DFT results

Within r2SCAN+rVV10, monoclinic (P21/c) HfO2 with Ca on 3.12% of the cation sites and compensating vacancies on 1.56% of the O sites (clamped to the polar phase's (001) plane at +3% biaxial strain, in its own lowest orientation, one quasi-random Hf31CaO63 cell) is found to have a cell angle beta of 99.6 °, a unit-cell volume per cation site of 34.96 Å3 and a σ∥ (mean in-plane stress, tensile positive) of 3.7 GPa.

monoclinic (P21/c) HfO2 with Ce on 12.5% of the cation sites (clamped to the polar phase's (001) plane at 0% biaxial strain, in its own lowest orientation, one quasi-random Hf28Ce4O64 cell) was studied in r2SCAN+rVV10, where its cell angle beta equals 98.3 °, its unit-cell volume per cation site equals 35.02 Å3 and its σ∥ (mean in-plane stress, tensile positive) equals -1.1 GPa.

monoclinic ZrO₂, space group P21/c, doped with indium (6.25% of cation sites) and containing 1.56% compensating oxygen vacancies (clamped to the polar phase's (001) plane at 0% biaxial strain, in its own lowest orientation, one quasi-random Zr30In2O63 cell) was studied in r2SCAN+rVV10, where its cell angle beta equals 98.5 °, its unit-cell volume per cation site equals 34.93 Å3 and its σ∥ (mean in-plane stress, tensile positive) equals -0.7 GPa.

(Lu, Ta) co-doped monoclinic Hf₀.₅Zr₀.₅O₂ (P21/c) with 6.25% Lu and 6.25% Ta on the cation sites (stress-free, one quasi-random Hf14Zr14Lu2Ta2O64 cell) was studied in r2SCAN+rVV10, where its cell angle beta equals 99.2 ° and its unit-cell volume per cation site equals 34.65 Å3.

monoclinic (P21/c) HfO2 with La on 12.5% of the cation sites, Ge on 6.25% of the cation sites and compensating vacancies on 3.12% of the O sites (stress-free, one quasi-random Hf26La4Ge2O62 cell) was studied in r2SCAN+rVV10 (remark: the monoclinic phase is strongly distorted), where its cell angle beta equals 98.0 ° and its unit-cell volume per cation site equals 35.25 Å3.

monoclinic (P21/c) ZrO₂ with Ta on 6.25% of cation sites and N on 3.12% of anion sites (stress-free, one quasi-random Zr30Ta2O62N2 cell) was studied in r2SCAN+rVV10, where its cell angle beta equals 99.2 ° and its unit-cell volume per cation site equals 34.91 Å3.

Within r2SCAN+rVV10, (Al, W) co-doped monoclinic ZrO₂ (P21/c) with 12.5% Al and 6.25% W on the cation sites (stress-free, one quasi-random Zr26Al4W2O64 cell) is found to have a cell angle beta of 98.4 ° and a unit-cell volume per cation site of 34.26 Å3.

Within r2SCAN+rVV10, P21/c ZrO₂ with 6.25% of the cations replaced by Si (clamped to the polar phase's (001) plane at -1% biaxial strain, in its own lowest orientation, one quasi-random Zr30Si2O64 cell) (remark: the monoclinic phase is strongly distorted) is found to have a cell angle beta of 100.6 °, a unit-cell volume per cation site of 34.88 Å3 and a σ∥ (mean in-plane stress, tensile positive) of -1.9 GPa.